Relaxed structures from a DFT study of these cases:
- an O vacancy with added H near the interface of Al2O3 on Ga-terminated GaAs(001)
- an O vacancy near the interface of Al2O3 on Ga-terminated GaAs(001)

They can include metastable forms and reference structures, such as a clean host or a free molecule. Learned potentials proposed many of the starting structures, and made any amorphous part.

A periodic cell (Al56As48Ga56H3O95, charge +1), relaxed in r2SCAN:
258
Lattice="11.3358 0 0 0 11.3358 0 -0.0466 0.1965 31.2178" pbc="T T T"
Ga 8.667 8.688 0.181
Ga 8.181 2.733 0.298
O 1.779 4.096 0.267
Ga 2.573 8.817 0.272
Ga 0.133 11.242 0.326
Ga 5.803 5.497 0.359
Ga 5.285 0.484 0.55
Ga 2.882 2.907 1.027
As 9.824 4.293 1.403
As 1.268 7.149 1.504
As 7.064 7.267 1.5
As 4.099 10.063 1.73
As 9.887 10.065 1.748
As 1.337 1.331 1.917
As 6.98 1.467 1.916
As 4.38 4.448 1.992
Ga 8.46 5.741 2.934
Ga 11.224 2.962 3.006
Ga 5.607 8.608 3.02
Ga 2.697 5.842 3.068
Ga 11.291 8.539 3.065
Ga 8.453 0.038 3.227
Ga 2.776 11.352 3.316
Ga 5.706 2.972 3.366
As 9.847 1.565 4.519
As 1.324 4.347 4.463
As 9.845 7.13 4.453
As 4.162 7.232 4.476
As 6.993 9.957 4.546
As 4.196 1.512 4.626
As 7.137 4.444 4.589
As 1.313 9.928 4.594
Ga 11.252 0.102 5.924
Ga 5.586 5.81 5.909
Ga 11.262 5.751 5.909
Ga 8.438 8.535 5.921
Ga 5.616 0.078 5.992
Ga 2.73 2.949 5.951
Ga 8.473 2.955 5.985
Ga 2.776 8.578 5.981
As 4.179 4.374 7.326
As 9.84 10.003 7.322
As 1.327 1.504 7.359
As 7.031 1.529 7.363
As 9.875 4.358 7.381
As 1.34 7.16 7.354
As 6.999 7.179 7.369
As 4.177 10.006 7.38
Ga 8.444 0.088 8.749
Ga 2.75 0.082 8.775
Ga 5.582 2.945 8.753
Ga 11.253 2.917 8.783
Ga 2.766 5.767 8.762
Ga 8.417 5.75 8.773
Ga 5.597 8.606 8.791
Ga 11.269 8.609 8.758
As 1.345 4.343 10.149
As 4.176 1.505 10.155
As 9.833 1.492 10.196
As 6.998 4.341 10.2
As 4.159 7.2 10.192
As 9.832 7.196 10.155
As 1.34 10.011 10.219
As 7.026 10.037 10.17
Ga 2.723 2.897 11.535
Ga 11.266 5.776 11.533
Ga 5.616 0.117 11.577
Ga 11.256 0.104 11.633
Ga 8.385 2.878 11.613
Ga 5.583 5.795 11.59
Ga 8.426 8.612 11.576
Ga 2.761 8.597 11.658
As 4.129 4.317 12.899
As 9.858 4.335 12.915
As 1.334 1.551 13.034
As 1.306 7.136 13.026
As 6.984 7.251 12.999
As 9.833 9.997 13.026
As 4.234 10.06 13.016
As 6.96 1.495 13.094
Ga 8.433 5.753 14.249
Ga 2.836 0.172 14.396
Ga 5.458 2.982 14.408
Ga 11.24 3.011 14.426
Ga 2.722 5.628 14.359
Ga 11.261 8.6 14.445
Ga 5.606 8.666 14.51
Ga 8.397 11.352 14.469
As 6.933 4.476 15.639
As 4.115 7.091 15.671
As 1.515 9.984 15.729
As 9.822 1.53 15.779
As 9.786 7.078 15.773
As 4.063 1.654 15.955
As 1.315 4.346 15.961
As 7.078 9.991 16.071
Ga 0.146 0.206 16.943
Ga 8.125 2.863 16.905
Ga 5.65 5.947 17.136
Ga 5.693 0.355 17.198
Ga 2.687 8.29 17.198
Ga 0.064 6.033 17.284
Ga 8.318 8.147 17.372
Ga 2.336 2.702 17.556
O 0.952 7.659 17.835
O 6.869 1.755 17.901
O 6.689 7.35 17.985
O 1.231 1.262 18.154
H 4.97 5.013 18.209
O 10.969 10.548 18.411
O 8.571 3.682 18.479
O 3.952 8.414 18.503
O 4.602 11.118 18.613
O 9.605 8.123 18.782
Al 0.081 8.877 18.836
O 11.151 5.083 18.876
O 2.772 3.763 19.07
O 1.795 9.912 19.449
Al 7.444 2.38 19.517
Al 0.915 11.441 19.576
Al 9.916 3.835 19.664
Al 6.174 7.686 19.695
Al 3.506 9.59 19.71
Al 1.265 4.709 19.972
Al 5.152 0.512 20.057
Al 4.38 3.71 20.095
O 6.301 3.749 20.136
O 6.858 0.649 20.304
O 9.061 2.223 20.268
O 0.25 3.131 20.28
O 1.966 6.442 20.262
O 5.289 6.322 20.429
O 7.678 6.92 20.355
Al 9.204 7.735 20.526
O 6.141 9.286 20.522
O 4.359 2.003 20.65
O 11.218 8.456 20.627
Al 7.169 5.271 20.81
O 10.861 11.269 20.833
O 9.021 4.797 20.924
O 1.789 0.964 20.988
Al 3.61 6.581 20.972
O 3.693 8.385 21.103
O 4.103 10.847 21.131
O 8.792 9.35 21.169
Al 7.385 10.479 21.233
O 3.471 4.652 21.284
Al 9.717 1.137 21.378
Al 0.684 6.985 21.401
O 0.358 5.212 21.612
Al 0.881 2.306 21.671
Al 10.439 9.785 21.657
Al 3.337 1.087 21.801
Al 4.897 9.323 22.063
O 9.958 7.051 22.153
O 8.555 0.241 22.253
Al 10.03 5.192 22.398
O 10.755 1.899 22.616
O 6.847 5.284 22.578
O 2.19 2.799 22.782
O 6.336 10.458 22.813
O 3.598 6.501 22.906
Al 3.112 4.477 23.023
O 1.156 7.644 22.992
O 5.969 7.942 23.012
O 6.727 2.119 23.31
Al 5.426 6.203 23.311
O 4.01 0.842 23.431
O 9.047 3.856 23.409
O 10.811 9.68 23.373
Al 7.247 3.824 23.537
O 3.72 9.408 23.566
O 4.746 4.344 23.657
Al 7.689 0.367 23.779
Al 10.857 7.487 23.841
Al 2.745 7.866 23.77
O 10.817 5.703 24.031
Al 6.699 9.171 24.032
Al 9.871 2.446 24.054
H 8.358 7.144 24.13
O 1.526 0.712 24.255
Al 5.36 1.608 24.28
O 8.204 10.002 24.445
Al 0.425 10.688 24.505
Al 3.109 10.899 24.469
Al 1.604 2.593 24.613
O 2.147 4.424 24.567
O 9.022 7.526 24.719
O 8.82 1.316 24.868
O 11.212 3.041 25.006
O 5.348 6.317 25.07
O 1.807 9.748 25.094
O 6.464 0.459 25.216
O 6.877 4.239 25.197
Al 5.075 4.456 25.438
Al 9.522 9.343 25.43
Al 10.926 4.754 25.459
O 2.386 7.187 25.462
O 4.749 2.633 25.555
O 11.103 8.16 25.552
O 6.002 9.011 25.666
O 10.585 10.767 25.805
O 4.021 11.413 25.942
Al 2.308 5.455 26.026
Al 1.401 8.468 26.246
O 2.08 2.31 26.383
O 9.447 5.128 26.38
Al 5.874 7.345 26.36
Al 7.839 1.136 26.457
Al 5.632 10.579 26.474
Al 3.746 1.739 26.641
Al 9.027 7.033 26.605
O 3.823 4.877 26.665
Al 7.646 4.553 26.763
O 0.699 5.211 26.762
O 7.371 6.515 26.813
O 7.972 2.772 27.047
O 8.918 8.845 27.022
Al 10.571 11.093 27.537
O 4.654 7.243 27.614
O 6.759 11.478 27.621
O 9.133 0.704 27.817
Al 0.898 2.304 27.773
O 6.09 4.522 27.823
O 2.111 8.996 27.796
O 4.816 9.865 27.92
O 0.738 0.55 27.996
O 10.705 3.165 28.012
O 9.997 6.903 28.068
Al 10.436 5.146 28.162
O 4.352 1.628 28.269
Al 4.546 5.542 28.291
Al 3.761 8.518 28.438
Al 9.05 2.622 28.454
O 11.016 9.699 28.491
O 8.646 4.502 28.762
Al 9.677 8.554 28.793
Al 1.415 10.338 28.949
Al 4.746 11.274 28.92
O 1.881 2.86 29.124
O 3.049 5.415 29.113
Al 6.972 4.838 29.331
Al 7.691 11.444 29.252
O 2.976 11.305 29.39
Al 3.13 1.741 29.586
O 0.127 5.339 29.626
O 8.435 9.818 29.694
Al 1.748 4.594 29.815
O 5.705 6.02 29.755
O 8.292 1.832 29.896
O 3.555 8.507 30.117
O 6.018 11.431 30.129
H 10.808 0.932 30.377
O 9.805 7.733 30.495
O 1.141 10.089 30.721
O 6.914 4.207 30.957
O 3.971 1.986 31.086
Ga 10.876 6.265 31.179

A periodic cell (Al56As48Ga56H3O95, net moment 1 μB), relaxed in r2SCAN:
258
Lattice="11.3358 0 0 0 11.3358 0 -0.0466 0.1965 31.2178" pbc="T T T"
Ga 8.649 8.709 0.169
Ga 2.567 8.825 0.25
Ga 8.168 2.734 0.261
O 1.766 4.092 0.26
Ga 5.784 5.456 0.343
Ga 0.119 11.252 0.328
Ga 5.267 0.477 0.528
Ga 2.863 2.903 1.029
As 9.806 4.291 1.375
As 1.261 7.147 1.472
As 7.05 7.25 1.46
As 4.095 10.056 1.715
As 9.887 10.056 1.747
As 1.33 1.324 1.924
As 6.981 1.455 1.883
As 4.372 4.433 1.994
Ga 8.45 5.731 2.917
Ga 11.209 2.955 3
Ga 5.6 8.591 3.001
Ga 2.69 5.849 3.056
Ga 11.3 8.529 3.055
Ga 8.453 0.035 3.217
Ga 2.781 11.341 3.312
Ga 5.716 2.953 3.353
As 1.324 4.342 4.444
As 9.849 7.116 4.434
As 9.847 1.554 4.52
As 4.165 7.223 4.474
As 6.996 9.942 4.523
As 4.208 1.498 4.614
As 7.142 4.429 4.581
As 1.321 9.915 4.591
Ga 11.259 0.088 5.925
Ga 2.739 2.942 5.932
Ga 11.266 5.74 5.902
Ga 5.591 5.795 5.906
Ga 8.445 8.525 5.904
Ga 5.627 0.061 5.986
Ga 8.478 2.943 5.99
Ga 2.784 8.567 5.988
As 1.347 1.495 7.343
As 4.189 4.355 7.319
As 9.85 9.982 7.314
As 7.042 1.509 7.365
As 9.889 4.345 7.379
As 1.348 7.143 7.354
As 7.015 7.165 7.354
As 4.195 9.993 7.382
Ga 2.766 0.077 8.776
Ga 8.464 0.069 8.751
Ga 5.593 2.927 8.758
Ga 11.276 2.902 8.778
Ga 2.783 5.75 8.764
Ga 8.43 5.739 8.773
Ga 5.62 8.587 8.79
Ga 11.28 8.592 8.763
As 4.196 1.489 10.174
As 9.866 1.469 10.187
As 1.368 4.323 10.156
As 7.016 4.325 10.195
As 4.184 7.179 10.188
As 9.849 7.173 10.169
As 1.36 9.999 10.21
As 7.053 10.012 10.177
Ga 11.289 5.753 11.549
Ga 5.641 0.085 11.591
Ga 11.286 0.087 11.636
Ga 2.746 2.887 11.563
Ga 8.408 2.851 11.599
Ga 5.604 5.775 11.596
Ga 2.785 8.583 11.65
Ga 8.451 8.591 11.603
As 4.151 4.315 12.929
As 9.89 4.293 12.921
As 1.335 7.129 13.026
As 6.999 7.227 13.023
As 4.257 10.028 13.03
As 9.879 9.977 13.046
As 1.367 1.516 13.055
As 7.001 1.465 13.087
Ga 8.481 5.732 14.242
Ga 2.89 0.153 14.427
Ga 5.474 2.919 14.396
Ga 11.272 2.974 14.445
Ga 2.731 5.635 14.385
Ga -0.014 8.589 14.472
Ga 5.616 8.64 14.546
Ga 8.418 11.314 14.479
As 6.984 4.41 15.59
As 4.11 7.086 15.743
As 9.862 1.472 15.8
As 9.832 7.059 15.778
As 1.602 9.947 15.787
As 4.091 1.643 15.994
As 1.361 4.302 15.973
As 7.1 9.962 16.094
Ga 8.163 2.818 16.899
Ga 0.198 0.154 16.977
Ga 5.668 5.815 17.073
Ga 5.731 0.346 17.214
Ga 0.114 5.978 17.256
Ga 8.284 8.054 17.359
Ga 2.778 8.303 17.391
Ga 2.335 2.682 17.654
O 6.905 1.742 17.914
O 6.667 7.235 17.915
O 1.01 7.603 17.886
H 4.969 4.861 18.119
O 1.2 1.236 18.223
O 11.074 10.414 18.42
O 8.58 3.663 18.469
O 4.206 8.363 18.66
O 4.675 11.114 18.664
O 9.579 7.988 18.819
Al 11.287 8.719 18.802
O 11.142 5.079 18.867
O 2.722 3.812 19.171
O 2.069 9.969 19.417
Al 7.449 2.421 19.521
Al 5.907 7.739 19.522
Al 1.007 11.348 19.593
Al 9.879 3.896 19.687
Al 3.724 9.637 19.817
Al 1.213 4.738 20.003
Al 5.184 0.572 20.09
Al 4.353 3.763 20.131
O 6.272 3.762 20.121
O 6.882 0.693 20.328
O 0.22 3.169 20.343
O 5.195 6.248 20.32
O 1.983 6.439 20.325
O 7.461 7.019 20.327
O 9.028 2.324 20.365
Al 9.015 7.704 20.527
O 6.086 9.313 20.498
O 0.005 8.53 20.605
O 4.345 2.039 20.667
Al 6.986 5.369 20.743
O 10.867 11.291 20.781
O 8.928 4.953 20.854
O 1.806 0.942 21.041
Al 3.605 6.58 21.049
O 8.791 9.384 21.078
O 3.759 8.382 21.215
Al 7.369 10.477 21.218
O 4.201 10.892 21.219
Al 9.72 1.145 21.36
O 3.527 4.666 21.409
Al 0.682 7.049 21.411
O 0.259 5.301 21.59
Al 10.446 9.784 21.575
Al 0.882 2.29 21.68
Al 3.365 1.079 21.816
O 9.867 7.159 22.09
O 8.553 0.257 22.237
Al 5.004 9.279 22.21
Al 9.936 5.299 22.339
O 6.7 5.256 22.536
O 10.769 1.849 22.63
O 2.141 2.844 22.826
O 6.475 10.326 22.859
O 3.564 6.53 23.005
O 1.074 7.666 23.03
Al 3.084 4.495 23.109
O 5.999 7.885 23.084
O 6.651 2.155 23.291
O 9.021 3.854 23.271
O 10.773 9.696 23.316
Al 7.247 3.797 23.361
Al 5.362 6.212 23.393
O 3.978 0.903 23.477
O 3.727 9.435 23.622
Al 7.655 0.333 23.755
Al 10.643 7.611 23.797
Al 2.664 7.944 23.789
O 4.681 4.37 23.851
Al 9.842 2.471 23.995
O 10.631 5.813 23.997
Al 7.116 8.884 24.096
O 1.5 0.725 24.273
Al 5.332 1.648 24.315
Al 0.382 10.707 24.448
Al 3.08 10.917 24.481
Al 1.54 2.606 24.606
O 2.018 4.489 24.582
O 8.253 10.194 24.574
O 8.762 7.809 24.697
O 8.762 1.399 24.818
O 11.157 3.091 24.971
H 6.98 5.385 24.959
O 1.749 9.727 25.027
O 7.041 4.414 25.12
O 6.426 0.497 25.197
O 5.468 6.277 25.172
Al 10.915 4.821 25.37
O 2.344 7.23 25.488
Al 9.491 9.396 25.493
Al 5.055 4.463 25.639
O 11.01 8.152 25.568
O 4.852 2.654 25.672
O 6.133 8.986 25.667
O 10.618 10.788 25.808
O 3.996 11.435 25.948
Al 2.235 5.517 26.02
Al 1.323 8.497 26.233
O 9.464 5.167 26.342
Al 7.817 1.141 26.398
O 2.069 2.343 26.365
Al 5.938 7.391 26.435
Al 5.662 10.562 26.401
Al 9.045 7.143 26.509
Al 3.732 1.749 26.647
O 3.705 4.914 26.697
O 0.635 5.261 26.745
Al 7.763 4.608 26.864
O 7.425 6.534 26.879
O 7.923 2.793 26.976
O 8.904 8.936 27.1
Al 10.562 11.121 27.532
O 5.998 4.562 27.645
O 4.637 7.282 27.608
O 6.741 11.496 27.596
O 9.125 0.748 27.762
Al 0.878 2.338 27.762
O 2.077 9.045 27.76
O 4.814 9.882 27.862
O 0.72 0.592 28
O 10.678 3.202 27.985
O 10.012 6.95 28.006
Al 10.504 5.22 28.059
O 4.343 1.677 28.274
Al 4.418 5.611 28.285
Al 9.024 2.62 28.388
Al 3.727 8.573 28.394
O 11.01 9.74 28.506
O 8.509 4.507 28.654
Al 9.668 8.581 28.781
Al 1.402 10.371 28.939
Al 4.759 11.306 28.851
O 1.875 2.889 29.106
O 2.91 5.532 29.084
Al 7.666 11.461 29.232
Al 6.833 4.757 29.252
O 2.978 11.317 29.335
Al 3.109 1.746 29.579
O 0.069 5.333 29.607
O 5.581 5.916 29.716
O 8.423 9.863 29.705
O 8.269 1.852 29.843
Al 1.695 4.612 29.817
O 3.537 8.54 30.074
O 5.996 11.449 30.096
H 10.787 0.954 30.39
O 9.778 7.753 30.466
O 1.15 10.125 30.712
O 6.861 4.163 30.892
O 3.946 1.986 31.079
Ga 10.83 6.282 31.156

A periodic cell (Al56As48Ga56H3O95, net moment 1 μB), relaxed in r2SCAN:
258
Lattice="11.3358 0 0 0 11.3358 0 -0.0466 0.1965 31.2178" pbc="T T T"
O 1.808 4.12 0.211
Ga 8.657 8.684 0.18
Ga 8.189 2.718 0.291
Ga 2.567 8.82 0.274
Ga 0.128 11.253 0.338
Ga 5.805 5.463 0.362
Ga 5.269 0.471 0.519
Ga 2.871 2.916 1.004
As 9.833 4.278 1.39
As 1.266 7.135 1.488
As 7.064 7.248 1.489
As 4.103 10.057 1.723
As 9.891 10.052 1.748
As 1.347 1.334 1.917
As 6.973 1.444 1.892
As 4.379 4.429 1.997
Ga 8.464 5.719 2.929
Ga 11.219 2.942 3.017
Ga 5.602 8.589 3.017
Ga 2.705 5.848 3.073
Ga 11.303 8.527 3.064
Ga 8.457 0.029 3.224
Ga 2.787 11.348 3.313
Ga 5.716 2.95 3.364
As 9.853 7.115 4.448
As 9.85 1.547 4.535
As 1.333 4.339 4.458
As 4.17 7.223 4.497
As 6.999 9.941 4.538
As 4.208 1.499 4.629
As 7.145 4.424 4.593
As 1.325 9.92 4.595
Ga 11.258 0.081 5.938
Ga 11.271 5.738 5.915
Ga 5.594 5.789 5.92
Ga 8.445 8.521 5.92
Ga 5.627 0.06 6
Ga 2.739 2.941 5.954
Ga 8.477 2.937 6.001
Ga 2.778 8.569 5.999
As 4.19 4.356 7.341
As 9.849 9.98 7.333
As 1.341 1.491 7.361
As 7.04 1.509 7.382
As 9.886 4.344 7.391
As 1.344 7.146 7.37
As 7.011 7.16 7.371
As 4.189 9.995 7.396
Ga 2.763 0.079 8.795
Ga 8.458 0.067 8.765
Ga 5.588 2.923 8.777
Ga 11.27 2.902 8.794
Ga 8.43 5.737 8.79
Ga 2.78 5.754 8.777
Ga 5.611 8.586 8.802
Ga 11.269 8.586 8.783
As 4.19 1.493 10.2
As 9.856 1.471 10.207
As 1.362 4.329 10.167
As 7.009 4.326 10.214
As 4.175 7.184 10.209
As 9.836 7.174 10.196
As 1.353 9.995 10.226
As 7.043 10.012 10.188
Ga 5.629 0.075 11.605
Ga 2.742 2.905 11.579
Ga 8.397 2.852 11.618
Ga 5.601 5.78 11.615
Ga 11.285 5.754 11.561
Ga 8.428 8.594 11.621
Ga 11.281 0.086 11.65
Ga 2.769 8.584 11.674
As 9.879 4.301 12.93
As 4.139 4.339 12.954
As 1.365 1.525 13.059
As 6.988 1.455 13.101
As 1.321 7.125 13.051
As 6.974 7.242 13.053
As 4.245 10.023 13.054
As 9.869 9.972 13.056
Ga 8.475 5.751 14.247
Ga 2.879 0.161 14.434
Ga 5.473 2.931 14.393
Ga 11.261 2.975 14.44
Ga 2.752 5.682 14.436
Ga 11.298 8.582 14.493
Ga 8.414 11.303 14.492
Ga 5.544 8.603 14.599
As 6.973 4.429 15.578
As 9.854 1.48 15.802
As 9.824 7.042 15.822
As 1.569 9.971 15.78
As 4.004 7.155 15.888
As 4.1 1.65 15.994
As 1.342 4.308 15.96
As 7.077 9.95 16.096
Ga 8.201 2.88 16.882
Ga 0.202 0.188 16.978
Ga 5.614 5.792 17.057
Ga 5.79 0.394 17.202
Ga 0.146 5.975 17.306
Ga 8.202 8.017 17.346
Ga 2.356 2.721 17.611
Ga 2.659 8.533 17.613
O 6.961 1.784 17.899
O 0.912 7.667 17.904
O 6.66 7.136 17.964
H 5.018 4.74 18.087
O 1.249 1.244 18.21
O 11.137 10.411 18.437
O 8.682 3.693 18.454
O 4.3 8.392 18.647
O 4.769 11.21 18.684
Al 11.124 8.703 18.806
O 11.235 5.094 18.927
O 9.448 7.998 18.869
O 2.791 3.896 19.03
O 2.279 9.992 19.231
Al 7.534 2.45 19.495
Al 5.821 7.635 19.531
Al 1.098 11.3 19.555
Al 10.011 3.883 19.665
Al 3.965 9.754 19.762
Al 5.207 0.777 20.083
O 6.381 3.79 20.105
Al 4.383 4.044 20.068
Al 1.37 4.755 20.1
O 4.949 6.094 20.248
O 6.914 0.756 20.321
O 9.119 2.321 20.32
O 1.885 6.591 20.281
O 0.321 3.178 20.354
O 7.348 6.936 20.411
O 6.071 9.31 20.454
Al 8.892 7.697 20.568
O -0.002 8.609 20.595
O 4.353 2.223 20.673
Al 7.218 5.227 20.801
O 10.899 11.287 20.787
O 9.036 4.924 20.858
O 1.854 0.899 21.019
Al 3.469 6.701 21.033
O 8.74 9.374 21.129
O 3.794 8.461 21.165
Al 7.335 10.511 21.185
O 4.281 11.011 21.188
Al 9.744 1.139 21.35
O 3.132 4.673 21.295
Al 0.584 7.078 21.403
Al 10.412 9.802 21.586
Al 0.907 2.235 21.67
O 0.327 5.294 21.665
Al 3.4 1.182 21.806
O 9.904 7.141 22.033
O 8.564 0.266 22.226
Al 4.994 9.318 22.203
Al 10.001 5.268 22.372
O 6.766 5.248 22.538
O 10.783 1.843 22.625
O 2.156 2.782 22.834
O 6.463 10.363 22.832
O 3.537 6.572 22.928
Al 2.99 4.512 23.047
O 1.04 7.696 23.025
O 6.012 7.913 23.029
O 6.678 2.16 23.273
O 9.038 3.864 23.305
Al 5.375 6.222 23.296
O 10.729 9.692 23.345
O 3.988 0.895 23.462
Al 7.256 3.836 23.502
O 3.709 9.441 23.598
Al 7.634 0.417 23.728
O 4.645 4.398 23.66
Al 10.629 7.634 23.793
Al 2.634 7.95 23.793
Al 9.857 2.465 23.99
O 10.616 5.838 24.022
Al 7.095 8.962 24.029
O 1.504 0.7 24.281
Al 5.326 1.679 24.278
Al 0.389 10.691 24.449
Al 3.075 10.922 24.457
Al 1.549 2.595 24.61
O 2.028 4.473 24.581
O 8.81 7.893 24.591
O 8.196 10.27 24.593
O 8.771 1.413 24.828
O 11.167 3.09 24.961
O 1.734 9.676 25.011
O 5.322 6.332 25.069
O 6.398 0.549 25.201
O 6.898 4.3 25.174
Al 5.054 4.492 25.439
Al 10.897 4.811 25.379
Al 9.458 9.454 25.443
O 2.34 7.201 25.488
O 4.73 2.69 25.568
H 7.279 6.242 25.61
O 10.976 8.082 25.623
O 6.045 9.062 25.566
O 10.627 10.778 25.806
O 3.964 11.436 25.94
Al 2.251 5.479 26.048
Al 1.315 8.458 26.246
O 9.396 5.141 26.31
Al 5.731 7.494 26.278
Al 7.827 1.063 26.395
O 2.042 2.33 26.37
Al 9.184 7.192 26.417
Al 5.616 10.604 26.377
O 7.388 6.69 26.478
Al 3.715 1.764 26.622
O 3.788 4.907 26.646
O 0.614 5.254 26.742
Al 7.714 4.397 26.77
O 7.916 2.676 27.051
O 8.915 8.941 27.057
Al 10.566 11.061 27.543
O 4.644 7.288 27.607
O 6.74 11.446 27.585
O 6.128 4.655 27.704
O 9.125 0.671 27.789
Al 0.87 2.295 27.768
O 2.077 9.022 27.76
O 4.794 9.872 27.839
O 0.716 0.548 28.008
O 10.67 3.147 27.975
O 9.885 6.905 28.018
Al 10.399 5.165 28.097
O 4.351 1.668 28.242
Al 4.495 5.587 28.258
Al 9.046 2.545 28.429
Al 3.719 8.566 28.409
O 11.017 9.68 28.507
O 8.585 4.478 28.647
Al 9.636 8.562 28.787
Al 4.759 11.293 28.839
O 2.948 5.496 29.001
Al 1.409 10.347 28.951
O 1.876 2.872 29.092
Al 7.666 11.422 29.228
Al 6.933 4.817 29.289
O 2.985 11.313 29.328
Al 3.125 1.744 29.563
O 0.075 5.33 29.574
O 5.625 5.944 29.735
O 8.414 9.819 29.69
Al 1.713 4.617 29.764
O 8.278 1.806 29.875
O 3.524 8.535 30.083
O 5.995 11.429 30.084
H 10.798 0.945 30.388
O 9.783 7.734 30.466
O 1.157 10.122 30.722
O 6.928 4.193 30.911
O 3.962 1.99 31.06
Ga 10.849 6.263 31.152
